First-principles data

Q: What does r2SCAN+rVV10//rev-vdW-DF2 give for the reaction CH3OH* + O* → CH3O* + OH* on Ru(0001) precovered with 11.8 O per nm² (1.02 nm² cell) (remark: the same calculation in rev-vdW-DF2 missed its lab check on clean surfaces' barriers)?
A: The activation barrier with respect to the separately adsorbed reactants is 0.58 eV, the reverse Ea relative to isolated adsorbed products is 0.57 eV and the ΔΔE_TS (covered − clean, each vs. gas phase) is 1.22 eV.

Task: estimate the r2SCAN meta-GGA result for an extra Ru atom in porous organosilicate dielectric (SiCOH) with 2 CH3 : 3 Si (total charge +2, EF halfway between the band edges, sample mean over cells with the metal at each cell's lowest-energy site) (remark: not checked against measurements; the glass is a bond-switching model).
Answer: solution energy referenced to bulk Ru 7.30 eV and solution energy relative to a free Ru atom 1.03 eV

Task: estimate the r2SCAN+rVV10 result for the reaction SiH2Cl* → SiH2* + Cl* (decomposition of an adsorbed fragment; the group's Cl moves to a surface Si atom that is three or more bonds from its site, and its Si atom bonds to a surface Si atom that is bonded to its site) at two neighbouring rebonded atoms at a step's foot (Si-SiH2Cl and Si-Cl) on rebonded SB step model of otherwise clean Si(001)-(2 × 1) (4.73 nm² surface cell) (remark: a bare dimer is flat rather than buckled in some state; its electronic state is in doubt; the steps were kept buckled, though a level form with spins is lower in some methods).
Answer: ΔE_ZPE of activation -0.05 eV

Q: What does PBE0-D3(BJ) give for gaseous NbCl5(OH2)?
A: The d_min(Nb-Cl), central atom to ligand is 2.246 angstrom, the longest Nb–Cl distance from central atom to ligand is 2.338 angstrom, the Nb-L bond length (L bound through O) is 2.328 angstrom, the IAO partial charge of the central Nb atom is 1.31 e and the net Bader charge on the Nb center is 2.51 e.